First-principles data

reaction between adsorbed Al(CH3CH(CH2)CH3)3Cl and adsorbed Rh(CO)2 that produces adsorbed Al(CH3CH(CH2)CH3)2Cl and adsorbed Rh(CH3CH(CH2)CH3)(CO)2 on RhAl(110) terminated by aluminum and rhodium / harmonic transition-state theory on optB88-vdW//rev-vdW-DF2 (remark: the same calculation in rev-vdW-DF2 missed its lab check on barriers; an adsorbate has partly split) / log10 of the backward rate constant in s⁻¹ (300 °C, per site at unit coverages) 1.0
SiCl2F2* → SiClF2* + Cl* on C49 TiSi2(021) (Si-terminated, a < c < b setting) / harmonic transition-state theory on RPBE//rev-vdW-DF2 (remark: the saddle is mainly another motion than the bond's breaking) / log10 of the backward rate constant in s⁻¹ (300 °C, per site at unit coverages) -0.3 / log10 of the reaction probability per collision from the gas (300 °C) -12.9
the reaction Al(CH3CH(CH2)CH3)2* + TaCl5* → Al(CH3CH(CH2)CH3)2Cl* + TaCl4* on Al-terminated Al3Ta(110) / harmonic transition-state theory on RPBE//rev-vdW-DF2 (remark: a pose with a barely broken bond is lower; the program warned about an electronic state) / log10 of the backward rate constant in s⁻¹ (300 °C, per site at unit coverages) -1.7
SiH2F(a) → SiH2(a) + F(a) on the Rh(211) facet / harmonic transition-state theory on RPBE//rev-vdW-DF2 (remark: only an estimate, as no saddle converged) / log10 of the backward rate constant in s⁻¹ (300 °C, per site at unit coverages) 7.2
dissociation of adsorbed CH2 into adsorbed CH and an adsorbed H atom on Si-terminated PtSi(011) (axes b < a < c) / harmonic transition-state theory on RPBE//rev-vdW-DF2 (remark: the surface itself rearranges) / log10 of the backward rate constant in s⁻¹ (300 °C, per site at unit coverages) 1.8
elementary step *WO2Cl2 + *BH2 → *WO2Cl + *BH2Cl on the W(110) surface / harmonic transition-state theory on r²SCAN+rVV10//rev-vdW-DF2 (remark: the same calculation in rev-vdW-DF2 missed its lab check on barriers; an earlier saddle may be higher) / log10 of the backward rate constant in s⁻¹ (300 °C, per site at unit coverages) 8.2
the reaction Ni(acac)* → Ni* + acac* on Al/Ni-terminated NiAl(110) precovered with 6.4 O per nm², 0.94 nm² cell, acac: acetylacetonate / harmonic transition-state theory on optB88-vdW//rev-vdW-DF2 (remark: the same calculation in rev-vdW-DF2 missed its lab check on clean surfaces' barriers; the saddle has no imaginary mode on a rigid slab; the search may have missed a lower arrangement of the layer) / log10 of the backward rate constant in s⁻¹ (300 °C, per site at unit coverages) 9.6
the reaction Ta(CH2)(CH3)* → Ta(CH3)* + CH2* on Si-terminated TaSi2(10-12) / harmonic transition-state theory on optB88-vdW//rev-vdW-DF2 (remark: the same calculation in rev-vdW-DF2 missed its lab check on barriers; the surface itself rearranges) / log10 of the backward rate constant in s⁻¹ (300 °C, per site at unit coverages) 4.7
PH3(a) → PH2(a) + H(a) on the Mo(110) facet / harmonic transition-state theory on RPBE//rev-vdW-DF2 (remark: no saddle, as the path falls straight to the products; a reactant or product has no intact minimum; further bonds break past the saddle) / log10 of the backward rate constant in s⁻¹ (300 °C, per site at unit coverages) 4.3
O3* → O2* + O* on Cp-precovered Ru(0001) (1.3 Cp/nm²), 1.59 nm² cell / harmonic transition-state theory on RPBE//rev-vdW-DF2 (remark: an adsorbed state may be short-lived; it may split as it lands; no saddle, as the path falls straight to the products; may be too fast, as any rise to the separated fragments isn't counted; a reactant or product has no intact minimum; further bonds break past the saddle) / log10 of the backward rate constant in s⁻¹ (300 °C, per site at unit coverages) -13.2
Al(CH3CH(CH2)CH3)3Cl* → Al(CH3CH(CH2)CH3)2Cl* + CH3CH(CH2)CH3* on the Al/Ir-terminated IrAl(110) surface / harmonic transition-state theory on optB88-vdW//rev-vdW-DF2 (remark: the same calculation in rev-vdW-DF2 missed its lab check on barriers; an adsorbate has partly split; the path may not begin at the reactant's pose; DFT didn't follow the whole path) / log10 of the backward rate constant in s⁻¹ (300 °C, per site at unit coverages) 0.9
reaction Mo((CH3)3CNH)((CH3)3CN)(NH)* + H* → Mo((CH3)3CN)(NH)* + (CH3)3CNH2* on Mo/N-terminated β-Mo2N(001) / harmonic transition-state theory on optB88-vdW//rev-vdW-DF2 (remark: the same calculation in rev-vdW-DF2 missed its lab check on barriers; the program warned about an electronic state) / log10 of the backward rate constant in s⁻¹ (300 °C, per site at unit coverages) -0.3
hydrogen abstraction from CH3CH2OH* by hfac* yielding CH3CH2O* and Hhfac* on the (111) face of iridium, Hhfac: hexafluoroacetylacetone (enol), hfac: hexafluoroacetylacetonate / harmonic transition-state theory on rev-vdW-DF2 (remark: this method missed its lab check on barriers) / log10 of the backward rate constant in s⁻¹ (300 °C, per site at unit coverages) 13.1
the reaction CH* → C* + H* on Al/Co-terminated CoAl(110) / harmonic transition-state theory on RPBE//rev-vdW-DF2 (remark: a lower minimum than the products' lies just after the saddle) / log10 of the backward rate constant in s⁻¹ (300 °C, per site at unit coverages) 4.3
reaction Sc(Cp)* → Sc(cyclo[CCHCHCHCH])* + H* on Al/Sc-terminated Al3Sc(111) precovered with 13.8 Al per nm², 1.16 nm² cell / harmonic transition-state theory on r²SCAN+rVV10//rev-vdW-DF2 (remark: the same calculation in rev-vdW-DF2 missed its lab check on clean surfaces' barriers; the surface itself rearranges) / log10 of the backward rate constant in s⁻¹ (300 °C, per site at unit coverages) 3.2
SiHCH2CHCH2* → SiCH2CHCH2* + H* on Ni/Si-terminated NiSi(111) / harmonic transition-state theory on optB88-vdW//rev-vdW-DF2 (remark: the same calculation in rev-vdW-DF2 missed its lab check on barriers; a pose that displaces a surface atom is lower; the saddle is mainly another motion than the bond's breaking) / log10 of the backward rate constant in s⁻¹ (300 °C, per site at unit coverages) 5.1
loss of one H atom from adsorbed SiH2I to the surface, forming SiHI* and H*, on Si-terminated NbSi2(10-12) / harmonic transition-state theory on optB88-vdW//rev-vdW-DF2 (remark: the same calculation in rev-vdW-DF2 missed its lab check on barriers; further bonds break past the saddle) / log10 of the backward rate constant in s⁻¹ (300 °C, per site at unit coverages) 9.5
H atom transfer from adsorbed CH3CH2C to the Si-terminated (112) surface of tetragonal MoSi2, leaving CH3CHC* / harmonic transition-state theory on r²SCAN+rVV10//rev-vdW-DF2 (remark: the same calculation in rev-vdW-DF2 missed its lab check on barriers; the surface itself rearranges) / log10 of the backward rate constant in s⁻¹ (300 °C, per site at unit coverages) 3.6
adsorbed-state conversion of Ti(NH)Br3 into Ti(HBr)NBr2 on (100)-oriented TiN with nitrogen/titanium surface termination / harmonic transition-state theory on rev-vdW-DF2 (remark: this method missed its lab check on barriers; a bond is so stretched that an adsorbate may be little more than its pieces) / log10 of the backward rate constant in s⁻¹ (300 °C) 11.1
the reaction Al(CH3CH(CH2)CH3)2(Cp)* → Al(CH3CH(CH2)CH3)(Cp)* + CH3CH(CH2)CH3* on Al-terminated θ-CuAl2(001) / harmonic transition-state theory on optB88-vdW//rev-vdW-DF2 (remark: the same calculation in rev-vdW-DF2 missed its lab check on barriers; a bond is so stretched that an adsorbate may be little more than its pieces) / log10 of the backward rate constant in s⁻¹ (300 °C, per site at unit coverages) 8.1
the reaction SiCl2I2* → SiClI2* + Cl* on Si-terminated CoSi2(111) / harmonic transition-state theory on RPBE//rev-vdW-DF2 / log10 of the backward rate constant in s⁻¹ (300 °C, per site at unit coverages) -1.3 / log10 of the reaction probability per collision from the gas (300 °C) -17.4
loss of one O atom from adsorbed RuO4 to the surface, forming RuO3* and O*, on Al-terminated RuAl(100) / harmonic transition-state theory on RPBE//rev-vdW-DF2 (remark: the barrier may be too low, as DFT didn't follow the whole path) / log10 of the backward rate constant in s⁻¹ (300 °C, per site at unit coverages) 2.7 / log10 of the reaction probability per collision from the gas (300 °C) 0.0
the reaction Al(CH3CH(CH2)CH3)2* + TiCl4* → Al(CH3CH(CH2)CH3)2Cl* + TiCl3* on Al-terminated γ-TiAl(110) / harmonic transition-state theory on rev-vdW-DF2 (remark: this method missed its lab check on barriers; the program warned about an electronic state) / log10 of the backward rate constant in s⁻¹ (300 °C, per site at unit coverages) 11.3
the reaction CH3CH2OH* → CH3CH2O* + H* on Cu(111) / harmonic transition-state theory on RPBE//rev-vdW-DF2 / log10 of the backward rate constant in s⁻¹ (300 °C, per site at unit coverages) 4.7 / log10 of the reaction probability per collision from the gas (300 °C) -14.9